At the HSE06 level, CsRbPdSe2 (Imm2, No. 44) shows a relative energy vs. the C2/m ordering with 71% heteroatomic pairs of 0.751 meV per atom.